DFT-r2SCAN predicts that InGaZnO4 (R3m) with [Pb_In] = 7.7×10²⁰ cm⁻³ (6.25% of all In sites) (Ga and Zn ordered into separate layers, periodic impurities in the neutral charge state, lattice vectors from r2SCAN before doping, SOC off) (remark: not checked against measurements; its carriers are neither clearly free nor bound) has a calculated band centre of the majority-spin Pb s impurity band in the band gap above the VBM of 1.45 eV, a calculated E − E_V at the bottom of the majority-spin Pb s gap level of 1.39 eV, a calculated E_top(Pb s, majority spin, in gap) − E_VBM of 1.50 eV, a filling of the majority-spin Pb s level in the gap of 96 % and a share on Pb of the majority-spin Pb s level in the gap of 33 %.